Computed values

| Compound | Case | Functional | Remark | Reaction energy of the conversion [eV] |
|---|---|---|---|---|
| bare MgO(100) surface | reaction Mg* + TaF5(g) → [1 Ta in Mg's place, with 3 F adsorbed]* + MgF2(g) at a top Mg atom (originally bonded to 5 O), 1.41 nm² cell | ωB97M-V//r2SCAN+rVV10 | not checked against measurements | 0.02 |
| amorphous SiO2 bearing 1.4 free OH groups per nm² | reaction Si* + TiF4(g) → [1 Ti in Si's place]* + SiF4(g) at a top Si atom (originally bonded to 4 O), 1.45 nm² cell | RPBE//r2SCAN+rVV10 | not checked against measurements; one patch of a glass that a learned potential made; the site is in a strained three-membered ring; the surface is metastable, as it has a lower form | -0.16 |
| bare bixbyite Y2O3(111) | reaction Y* + SnCl4(g) → [1 Sn in Y's place, with 1 Cl adsorbed]* + YCl3(g) at a top Y atom (originally bonded to 5 O), 1.94 nm² cell | ωB97M-V//r2SCAN+rVV10 | not checked against measurements | -0.73 |